Computed values

gaseous Ru(CO)3, name: tricarbonylruthenium | binary-encounter-Bethe (BEB) theory on Hartree-Fock orbitals with an ωB97M-V threshold (remark: not checked against measurements; Hartree-Fock's electronic state may differ from DFT's) | maximum total electron-impact ionization cross section: 13.4 Å² | energy of the electron-impact ionisation cross-section maximum: 90 eV
gaseous PCl3, name: phosphorus trichloride | binary-encounter-Bethe (BEB) theory on Hartree-Fock orbitals with an ωB97M-V threshold (remark: not checked against measurements) | maximum total electron-impact ionization cross section: 12.0 Å² | energy of the electron-impact ionisation cross-section maximum: 70 eV
gaseous SiEtF2, name: ethyldifluorosilicon | binary-encounter-Bethe (BEB) theory on Hartree-Fock orbitals with an ωB97M-V threshold (remark: not checked against measurements) | maximum total electron-impact ionization cross section: 9.56 Å² | energy of the electron-impact ionisation cross-section maximum: 86 eV
gaseous ZrOCl, name: chlorooxozirconium | binary-encounter-Bethe (BEB) theory on Hartree-Fock orbitals with an ωB97M-V threshold (remark: not checked against measurements; Hartree-Fock's electronic state may differ from DFT's) | maximum total electron-impact ionization cross section: 9.16 Å² | energy of the electron-impact ionisation cross-section maximum: 72 eV
gaseous Ni(CO)3(thf), name: tricarbonyl(tetrahydrofuran)nickel | binary-encounter-Bethe (BEB) theory on Hartree-Fock orbitals with an ωB97M-V threshold (remark: not checked against measurements; its ionization threshold is unsure; Hartree-Fock's electronic state may differ from DFT's) | maximum total electron-impact ionization cross section: 21.5 Å² | energy of the electron-impact ionisation cross-section maximum: 96 eV
gaseous SnF4(OH2), name: aquatetrafluorotin | binary-encounter-Bethe (BEB) theory on Hartree-Fock orbitals with an ωB97M-V threshold (remark: not checked against measurements; its ionization threshold is unsure) | maximum total electron-impact ionization cross section: 8.43 Å² | energy of the electron-impact ionisation cross-section maximum: 114 eV
gaseous HfH3Cl, name: chlorotrihydridohafnium | binary-encounter-Bethe (BEB) theory on Hartree-Fock orbitals with an ωB97M-V threshold (remark: not checked against measurements; Hartree-Fock's electronic state may differ from DFT's) | maximum total electron-impact ionization cross section: 8.83 Å² | energy of the electron-impact ionisation cross-section maximum: 65 eV
gaseous GaMe2F, name: fluorodimethylgallium | binary-encounter-Bethe (BEB) theory on Hartree-Fock orbitals with an ωB97M-V threshold (remark: not checked against measurements) | maximum total electron-impact ionization cross section: 9.30 Å² | energy of the electron-impact ionisation cross-section maximum: 86 eV